First-principles data

As2AuTi6 [#157], neutral Ti monovacancy (11-fold site), supercell of 27 atoms; r²SCAN (remark: doubtful: a label or description may not fit the structure that was computed); average DOS within approximately ±0.4 eV of the Fermi level: 0.841 states/eV per atom